Calculations on InKCs₂Br₂Cl₂ (space group P2/m) with PET-OMAD-S (machine-learned potential) yield a volume per atom of 37.8 Å^3/atom.
Calculations on Rb2HfBr6 (space group Fm-3m) with HSE06+BSE yield an Eb (lowest direct exciton) of 1.474 eV, a photon energy of the first optically allowed exciton resonance of 3.416 eV and an index of refraction n at a wavelength of 589 nm accounting for electron-hole attraction of 2.030.
Calculations on AlIn₂As₂Sb (space group I4̄m2) (at p = 1.5 GPa) with mBEEF yield a volume per atom of 27.6 Å^3/atom.
Calculations on hexagonal WN (space group P6̄m2) ((101̄0) in-plane biaxial strain of -1%) with r2SCAN+SOC yield a calculated bandgap energy of 0.00 eV.
With HSE06 hybrid DFT, we obtain for Na₂SrSiTe₄ (space group I4̄2m) a heat of formation of -0.93 eV per atom.
With r2SCAN meta-GGA, we obtain for RuLuNaH₆ (space group F4̄3m) (+4.5% shear deformation between [110] and [001]) a calculated bandgap energy of 3.00 eV.
Calculations on GaIn₃TeS₃ (space group Pm) ((001) in-plane biaxial strain of +1%) with r2SCAN meta-GGA yield a softest optical mode frequency at q = 0 (negative if unstable) of 42.35 cm-1, an ε∞ (isotropic average) of 9.009 and an isotropically averaged refractive index n(λ → ∞) of 3.002.
With HSE06 hybrid DFT, we obtain for Sr₄AsI₅ (space group C2/m) a calculated smallest direct gap of 2.723 eV.
With WC, we obtain for GaAuSe₂ (space group P4₂/m) a volume per atom of 29.1 Å^3/atom.
Calculations on InAu₂Ca (space group Fm3̄m) with DFT (PBEsol) yield an elastic stiffness c44 of 28.33 GPa, a Poisson's ratio (Hill) of 0.377, a polycrystalline longitudinal elastic wave velocity vl of 3.081 km s⁻¹, a polycrystalline transverse sound velocity of 1.371 km s⁻¹ and a θD from the mean sound velocity of 167.9 K.
Calculations on CdCu₂Zr (space group Fm3̄m) (in the unit cell of ZrCu₂Ga) with DFT (PBEsol) (remark: without LO-TO splitting) yield a top zone-centre optical mode of 234 cm-1.
Calculations on ZrNiGe (space group P-62m) with DFT (PBEsol) yield an elastic stiffness c33 of 260.0 GPa, an elastic stiffness c44 of 116.9 GPa, a Poisson's ratio (Hill) of 0.301, a polycrystalline longitudinal elastic wave velocity vl of 5.738 km s⁻¹, a polycrystalline transverse sound velocity of 3.058 km s⁻¹ and a θD from the mean sound velocity of 410.2 K.